{"compound": "amorphous In-Ga-Zn oxide (In:Ga:Zn = 1:1:4)", "system": "O atom (bonded to 1 In, 1 Ga and 2 Zn at 1.87 to 2.14 Å) (the higher in coupling of 2 such), defect-free, quenched sample 5", "method": "r2SCAN with semicore states", "remark": "such values missed their lab check; a learned potential made the glass", "oxygen-17 quadrupolar coupling C_Q [MHz]": 2.98}
{"compound": "B1 magnesium oxide", "system": "nearest-neighbor F_O–Ti_Mg pair, charge +1, spin 1, about C4v symmetry, nucleus: F with 5 Mg at 2.10 to 2.22 Å and 1 Ti at 2.24 Å, part of the defect, 2.24 Å from the atom with the most spin", "method": "HSE06", "N↑ − N↓ in the atom's Voronoi cell [electrons]": 0.054, "net p-electron spin within the atom's projector augmented-wave sphere [electrons]": 0.009}
{"compound": "hydroxylated (-111) face of monoclinic-phase HfO2 with singly coordinated OH at 2.3 nm⁻² and bridging OH at 2.3 nm⁻²", "system": "band of the bend of OH bonded to two Hf (the highest in wavenumber of 4 such; one mode per cell) at the reacting site after the step O-H* + Si(nPr)Cl3 → O-Si(nPr)Cl2* + HCl, A_cell = 1.3 nm²", "method": "r2SCAN+rVV10", "remark": "not checked against measurements; the product may have lower forms", "infrared band strength per cell for out-of-plane polarisation [km/mol]": 3.0}
{"compound": "amorphous Al2O3 on amorphous SiO2", "system": "O vacancy (charge -2; 5.2 Å into the amorphous Al2O3 from the interface; nearest its centre are Al at 1.6 Å, Al at 1.8 Å and Al at 2.2 Å) in a stack", "method": "PBEsol on HSE06 geometries", "remark": "atoms' shifts narrowly missed their lab check; one small model of the interface", "defect-induced ΔE_B(O 1s) (initial state, one atom 2.7 Å from the defect center, lower of 2 distinct values there) [eV]": -1.02, "initial-state O 1s BE shift due to the defect for the atom with the higher of 2 distinct values 2.7 Å from its center [eV]": -0.48, "defect-induced Al 2p BE shift in the initial-state approximation (one atom, 2.7 Å from the defect center) [eV]": -1.29, "defect-induced ΔE_B(O 1s) (initial state, one atom 2.8 Å from the defect center, lower of 2 distinct values there) [eV]": -1.09, "defect-induced O 1s BE shift without final-state effects (mean of 2 atoms 2.8 Å from the defect center, higher signed value of the 2 site types there) [eV]": -0.57, "defect-induced O 1s BE shift in the initial-state approximation (one atom, 3.1 Å from the defect center) [eV]": -0.69}
{"compound": "molybdenum", "space_group": "Im-3m", "system": "decohesion at a (100) layer of gold atoms substituting for molybdenum, 2.52 Au atoms/nm² (1 per 4 primitive surface cells), charge-neutral supercell, cleaved between atomic layers 1.58 Å apart", "method": "PBEsol on rescaled r2SCAN geometries", "remark": "not checked against measurements; may be of another magnetic state", "W_sep(with Au) − W_sep(pure) per Au atom for rigid cleavage [eV]": -2.70, "ideal cleavage strength (rigid separation, estimated at the opening where the r2SCAN stress peaks) [GPa]": 36.6, "relative shift of the maximum traction from the pure-crystal value, estimated at the opening of maximum traction in r2SCAN [%]": -13.2}
{"compound": "3C-SiC", "space_group": "F-43m", "system": "Zn on Si's site, 3C polytype, charge -1, spin 1/2, about C3v symmetry, nucleus: Si with 4 C at 1.84 to 1.90 Å, 4.93 Å from the atom with the most spin, mean of 3 alike", "method": "HSE06", "remark": "the isotropic part lacks core polarization", "²⁹Si isotropic hf coupling (A_xx + A_yy + A_zz)/3 [MHz]": -2.81, "anisotropic ²⁹Si hyperfine constant b (A∥ = a + 2b) [MHz]": -1.38}
{"compound": "oxygen interstitial near the heterointerface of an amorphous Al2O3 film on amorphous In3GaZn2O8", "system": "in the amorphous In3GaZn2O8 layer, 2.8 Å away from interface 1, +2 state bound to 1 In + 1 O + 1 Zn, -2 state to 1 Al + 2 In + 1 Zn", "method": "HSE06", "remark": "one site in one model; its depth differs with its charge", "total spin magnetic moment (q = -2) [Bohr magnetons]": 0.00, "nearest-neighbour distance of the O atom (O–Al), q = -2 [Å]": 1.740, "IAO atomic charge of O for the defect in charge state -2 [e]": -0.94}
{"compound": "amorphous In-Ga-Zn oxide (In:Ga:Zn = 2:1:3)", "system": "Zn atom (bonded to 4 O; 3.59 Å from the defect) at an O vacancy (charge +2; the missing O was bonded to 2 Ga and 2 Zn; nearest metals Ga at 1.9 Å, Zn at 2.4 Å, Ga at 2.4 Å, Zn at 2.5 Å and Zn at 3.6 Å)", "method": "HSE06 on r2SCAN geometries", "remark": "such values missed their lab check; a learned potential made the glass; includes a lasting rearrangement of the glass", "C_Q (e²qQ/h) of ⁶⁷Zn [MHz]": 18.4}